DFT results

Q: What does r2SCAN+rVV10 shifted to the HSE06 gap give for IP21Rb4 (No. 63)?
A: The refractive index in the long-wavelength limit is 2.46, the high-frequency dielectric constant is 6.07, the index of refraction n for 589 nm light is 2.68, the static electronic birefringence is 0.231, the birefringence (λ = 589 nm) is 0.287 and the optical absorption edge at 1 μm⁻¹ (direct transitions only) is 2.46 eV.

Task: estimate the r2SCAN+rVV10 shifted to the HSE06 gap result for InMgP2Rb (No. 12).
Answer: refractive index in the long-wavelength limit 2.59, high-frequency dielectric constant 6.69, index of refraction n for 589 nm light 2.99, static electronic birefringence 0.212, birefringence (λ = 589 nm) 0.388 and optical absorption edge at 1 μm⁻¹ (direct transitions only) 1.84 eV

Task: estimate the r2SCAN+rVV10 shifted to the HSE06 gap result for Rb4GaCl5 (I4).
Answer: refractive index in the long-wavelength limit 1.67, high-frequency dielectric constant 2.78, index of refraction n for 589 nm light 1.70, static electronic birefringence 0.009, birefringence (λ = 589 nm) 0.011 and reciprocal dispersive power 27

Q: What does r2SCAN shifted to the HSE06 gap give for BaF4ORu (No. 57)?
A: The refractive index in the long-wavelength limit is 2.24, the high-frequency dielectric constant is 5.02, the static electronic birefringence is 1.025, the birefringence (λ = 589 nm) is 4.895, the optical absorption edge at 1 μm⁻¹ (direct transitions only) is 2.02 eV and the calculated E_onset − Eg is 0.00 eV.

Task: estimate the r2SCAN shifted to the HSE06 gap result for BaF6NaPd (No. 5).
Answer: refractive index in the long-wavelength limit 1.54, high-frequency dielectric constant 2.38, index of refraction n for 589 nm light 1.57, static electronic birefringence 0.029, birefringence (λ = 589 nm) 0.028 and reciprocal dispersive power 25

Task: estimate the r2SCAN+rVV10 shifted to the HSE06 gap result for PtSe2 (platinum(IV) selenide) (No. 166).
Answer: refractive index in the long-wavelength limit 4.16, high-frequency dielectric constant 17.3, index of refraction n for 589 nm light 4.37, static electronic birefringence 0.479, birefringence (λ = 589 nm) 1.588 and optical absorption edge at 1 μm⁻¹ (direct transitions only) 1.10 eV

Q: What does r2SCAN shifted to the HSE06 gap give for Cl4CsO2Re (No. 14)?
A: The refractive index in the long-wavelength limit is 1.94, the high-frequency dielectric constant is 3.77, the index of refraction n for 589 nm light is 2.07, the static electronic birefringence is 0.073, the birefringence (λ = 589 nm) is 0.089 and the optical absorption edge at 1 μm⁻¹ (direct transitions only) is 2.67 eV.

Task: estimate the r2SCAN shifted to the HSE06 gap result for Na2YNpO6 (P21/c).
Answer: refractive index in the long-wavelength limit 2.03, high-frequency dielectric constant 4.13, index of refraction n for 589 nm light 2.11, static electronic birefringence 0.005, birefringence (λ = 589 nm) 0.005 and reciprocal dispersive power 18